DD-PBE0 on HSE06 geometries gives a Ru-on-Zr substitution (RuZr) in m-zirconium dioxide (charge -1, spin 1/2, about C1 symmetry, nucleus: Zr with 7 O at 2.05 to 2.29 Å, 3.33 Å from the atom with the most spin) (remark: not checked against measurements) a quadrupole coupling eQVzz/h of ⁹¹Zr of -26.4 MHz.